{"formula": "PdTe2", "sg": "P-3m1", "xc": "r2SCAN meta-GGA", "density [g/cm³]": 7.99, "energy above competing phases [meV/atom]": -54, "cohesive energy [eV/atom]": 3.21, "states at Fermi level [per eV per atom]": 0.47, "expt.": "density = 8.3 g/cm³ (Cd(OH)2 (C6) type, single crystal, X-ray density)"}
{"formula": "SrBi2S4", "sg": "No. 166", "xc": "r2SCAN+rVV10", "density [g/cm³]": 5.67, "energy above competing phases [meV/atom]": 63, "cohesive energy [eV/atom]": 3.75}
{"formula": "TbRhSi3", "sg": "No. 107", "xc": "r2SCAN meta-GGA", "density [g/cm³]": 6.82, "energy above competing phases [meV/atom]": 8, "states at Fermi level [per eV per atom]": 0.29}
{"formula": "CsCl-type LiMg", "xc": "r2SCAN meta-GGA", "density [g/cm³]": 1.28, "energy above competing phases [meV/atom]": -3, "cohesive energy [eV/atom]": 1.70, "states at Fermi level [per eV per atom]": 0.39}
{"formula": "gudmundite (FeSbS)", "xc": "r2SCAN meta-GGA", "density [g/cm³]": 7.06, "energy above competing phases [meV/atom]": 114, "cohesive energy [eV/atom]": 3.64, "expt.": "density = 6.72 g/cm³ (gudmundite)"}
{"formula": "RbBrCl", "sg": "No. 139", "xc": "r2SCAN+rVV10", "density [g/cm³]": 3.15, "cohesive energy [eV/atom]": 2.74}
{"formula": "Sr2CaPd3P3", "sg": "P-62m", "xc": "r2SCAN meta-GGA", "density [g/cm³]": 5.42, "energy above competing phases [meV/atom]": 12, "cohesive energy [eV/atom]": 4.24, "states at Fermi level [per eV per atom]": 0.42}
{"formula": "CsPbF3", "sg": "No. 161", "xc": "r2SCAN+rVV10", "density [g/cm³]": 6.15, "energy above competing phases [meV/atom]": 8, "cohesive energy [eV/atom]": 4.05, "expt.": "CsPbF3 (Pm-3m): density = 6 g/cm³"}
{"formula": "Li4Si2H", "sg": "Cmmm", "xc": "r2SCAN meta-GGA", "density [g/cm³]": 1.55, "energy above competing phases [meV/atom]": -3, "cohesive energy [eV/atom]": 2.88, "states at Fermi level [per eV per atom]": 0.08}
{"formula": "CaY4Ge3", "sg": "No. 162", "xc": "r2SCAN meta-GGA", "density [g/cm³]": 4.99, "energy above competing phases [meV/atom]": 8, "cohesive energy [eV/atom]": 4.67, "states at Fermi level [per eV per atom]": 0.17}
{"formula": "NdPt4B", "sg": "P6/mmm", "xc": "r2SCAN+rVV10", "density [g/cm³]": 15.89, "energy above competing phases [meV/atom]": 0, "states at Fermi level [per eV per atom]": 0.29}
{"formula": "CuHgSi3As5", "sg": "No. 1", "xc": "r2SCAN meta-GGA", "density [g/cm³]": 5.49, "energy above competing phases [meV/atom]": 31, "cohesive energy [eV/atom]": 3.34}